First-principles data

## α-cristobalite SiO2(101) with 4.9 single silanols per nm², band of the bend of OH bonded to Si (the highest in wavenumber of 3 such; one mode per cell) at the reacting site after the step Hf-O-H* + ZnEt2 → Hf-O-ZnEt* + C2H6 (earlier: HfCl4 binds at O-H and loses Cl as HCl, then H2O replaces the grafted group's Cl with OH, releasing HCl (three times)), 1.6 nm² cell
rev-vdW-DF2 results
remark: not checked against measurements; the product may have lower forms
IR band intensity per simulation cell (electric field along the surface normal): 54 km/mol